HfVO4 [C2/m], (010) surface plane, on: cation, u: V 0.1 by r2SCAN+U with 0.1 eV on V → energy of adsorption of H2O at a metal or metalloid ion site -1.12 eV, energy of adsorption of NH3 at a metal or metalloid ion site -1.22 eV, relative energy of adsorption ΔE_ad(H2O) − ΔE_ad(NH3) at a surface metal or metalloid ion 0.10 eV
chromatite (calcium chromate), (100) surface plane by DFT (r2SCAN) → energy of adsorption of H2O at a metal or metalloid ion site -0.68 eV, energy of adsorption of NH3 at a metal or metalloid ion site -0.75 eV, relative energy of adsorption ΔE_ad(H2O) − ΔE_ad(NH3) at a surface metal or metalloid ion 0.07 eV